Calculated properties

| Crystal | Method | Shortest bond from adsorbate C to surface Rh [Å] | Longest C-C bond length within the adsorbate [Å] |
|---|---|---|---|
| CCHCHCCHCC/Rh(211) adsorption system | rev-vdW-DF2 | 1.98 | 1.47 |